Computed values

- gamma′-AlNi3 (space group Pm-3m, no. 221), Rh substituting for Al (Rh_Al), 1 in 8: HISS (remark: doubtful: the run may have ended in a false, metastable or unconverged electronic or spin state) electronic DOS in a window of about ±0.4 eV centered on the Fermi energy 0.250 states/eV per atom, spin polarisation in the vicinity of the Fermi level -24.46 %, total magnetic moment per cell 10.57 Bohr magnetons, maximum site-projected spin moment 1.353 Bohr magnetons
- Y4Se3O2 (space group C2/m, no. 12): DFT-PBEsol electronic DOS in a window of about ±0.4 eV centered on the Fermi energy 0.318 states/eV per atom
- NiSi2 (space group Fm-3m, no. 225), Ru substituting for Si (Ru_Si), 1 in 16: DFT-PBEsol electronic DOS in a window of about ±0.4 eV centered on the Fermi energy 0.370 states/eV per atom
- AuV4C3 (space group P63/mmc, no. 194), Ga substituting for Au (Ga_Au), 16.7% Ga: r2SCAN+SOC electronic DOS in a window of about ±0.4 eV centered on the Fermi energy 0.575 states/eV per atom
- CoTa (space group P63/mmc, no. 194), neutral Ta on the Co site (Ta_Co), 36-atom cell: optPBE-vdW electronic DOS in a window of about ±0.4 eV centered on the Fermi energy 1.100 states/eV per atom
- Zn3CuAgLa (space group P-6m2, no. 187), neutral Zn monovacancy (V_Zn), 36-atom cell: optB88-vdW electronic DOS in a window of about ±0.4 eV centered on the Fermi energy 0.488 states/eV per atom
- GaNi7As2 (space group I4/mmm, no. 139), Al substituting for As (Al_As), 1 in 10: DFT-r2SCAN electronic DOS in a window of about ±0.4 eV centered on the Fermi energy 0.568 states/eV per atom
- Al5Rh2 (space group P63/mmc, no. 194), Ga substituting for Al (Ga_Al) (next to 6 Al and 6 Rh), 1 in 20: DFT-r2SCAN electronic DOS in a window of about ±0.4 eV centered on the Fermi energy 0.158 states/eV per atom
- PtLa4 (space group I4/m, no. 87), neutral Pt monovacancy (V_Pt), 25-atom cell: MVS electronic DOS in a window of about ±0.4 eV centered on the Fermi energy 1.310 states/eV per atom
- Zr5Ga2Sb (space group Fmmm): r2SCAN-L electronic DOS in a window of about ±0.4 eV centered on the Fermi energy 1.129 states/eV per atom
- Sn2Pt9Sc (space group P4/mmm, no. 123): r2SCAN+SOC electronic DOS in a window of about ±0.4 eV centered on the Fermi energy 0.433 states/eV per atom
- MAX-phase GaMo2C, Ru substituting for Mo (Ru_Mo), 1 in 16: optB88-vdW electronic DOS in a window of about ±0.4 eV centered on the Fermi energy 0.613 states/eV per atom
- AlMg3Sr4 (space group P4/mmm, no. 123), neutral Sr on the Mg site (Sr_Mg) (8-fold site), 32-atom cell: r2SCAN+SOC electronic DOS in a window of about ±0.4 eV centered on the Fermi energy 0.761 states/eV per atom
- Zn2Pd4Pt2TaSc7 (space group Cm, no. 8), close pair: DFT-r2SCAN electronic DOS in a window of about ±0.4 eV centered on the Fermi energy 0.704 states/eV per atom
- Mo5Ta3 (space group Im-3m, no. 229), neutral Mo monovacancy (V_Mo) (next to 8 Mo), 32-atom cell: DFT-HSE06 electronic DOS in a window of about ±0.4 eV centered on the Fermi energy 0.563 states/eV per atom
- Zn2Ru2LaC (space group P4/mmm, no. 123): r2SCAN-L electronic DOS in a window of about ±0.4 eV centered on the Fermi energy 0.483 states/eV per atom
- Ag4Ba2SbAs3 (space group P-4m2, no. 115), neutral As monovacancy (V_As) (4-fold site), 30-atom cell: DFT-PBEsol (remark: doubtful: the average over energy may be far from the value at the Fermi level itself, and can even change the other way) electronic DOS in a window of about ±0.4 eV centered on the Fermi energy 0.292 states/eV per atom
- AgMg3Ca2 (space group P63/mmc, no. 194), Pb substituting for Ag (Pb_Ag), 1 in 6: DFT-PBEsol electronic DOS in a window of about ±0.4 eV centered on the Fermi energy 0.600 states/eV per atom
- Zn2IrSr (space group R3m, no. 160), Ba substituting for Sr (Ba_Sr), 1 in 8: vdW-DF-C09 (remark: doubtful) electronic DOS in a window of about ±0.4 eV centered on the Fermi energy 0.446 states/eV per atom
- Ag5Pt4 (space group I4/mmm, no. 139), neutral Pt monovacancy (V_Pt), 27-atom cell: DFT-r2SCAN electronic DOS in a window of about ±0.4 eV centered on the Fermi energy 0.574 states/eV per atom
- Mo3TaGe7Si (space group Pm, no. 6): DFT-HSE06 electronic DOS in a window of about ±0.4 eV centered on the Fermi energy 0.170 states/eV per atom
- Co3Si (space group P63/mmc, no. 194), Re substituting for Si (Re_Si), 1 in 6: DFT-HSE06 electronic DOS in a window of about ±0.4 eV centered on the Fermi energy 0.537 states/eV per atom
- AmOCl (space group P4/nmm, no. 129), Br substituting for Cl (Br_Cl), 1 in 8: PBEsol+SOC (remark: doubtful) electronic DOS in a window of about ±0.4 eV centered on the Fermi energy 1.035 states/eV per atom
- Rh6YSi4 (space group P-6m2, no. 187), Pt substituting for Rh (Pt_Rh) (4-fold site), 1 in 18: DFT-PBEsol electronic DOS in a window of about ±0.4 eV centered on the Fermi energy 0.367 states/eV per atom
- Sc4AsSbBi2 (space group P2/m, no. 10), Te substituting for Sb (Te_Sb), 1 in 4: BEEF-vdW electronic DOS in a window of about ±0.4 eV centered on the Fermi energy 0.285 states/eV per atom
- Sn2InMg9 (space group P4/mmm, no. 123), neutral H interstitial (H_i), 24-atom cell: AM05 (remark: doubtful) electronic DOS in a window of about ±0.4 eV centered on the Fermi energy 0.346 states/eV per atom
- rock salt CrN (space group Fm-3m, no. 225), Si substituting for Cr (Si_Cr), 1 in 16: DFT-PBEsol (remark: not the ground state) electronic DOS in a window of about ±0.4 eV centered on the Fermi energy 0.895 states/eV per atom, spin polarisation in the vicinity of the Fermi level 49.09 %, maximum site-projected spin moment 1.772 Bohr magnetons
- Y8P3S4 (space group C2/m, no. 12), neutral Y monovacancy (V_Y) (next to 2 P and 3 S), 30-atom cell: LAK electronic DOS in a window of about ±0.4 eV centered on the Fermi energy 0.329 states/eV per atom
- Sc3Y5 (space group P4mm, no. 99), neutral interstitial Sc (Sc_i), 32-atom cell: HSEsol electronic DOS in a window of about ±0.4 eV centered on the Fermi energy 1.285 states/eV per atom
- W2VSi6 (space group C222, no. 21), neutral vanadium monovacancy (v_V), 36-atom cell: r2SCAN+SOC electronic DOS in a window of about ±0.4 eV centered on the Fermi energy 0.283 states/eV per atom
- B2 AlNi, Re substituting for Ni (Re_Ni), 1 in 16: DFT (LDA) electronic DOS in a window of about ±0.4 eV centered on the Fermi energy 0.448 states/eV per atom
- Sn4AuNi (space group P4/mmm, no. 123), neutral C interstitial (C_i), 24-atom cell: vdW-DF-C09 electronic DOS in a window of about ±0.4 eV centered on the Fermi energy 0.450 states/eV per atom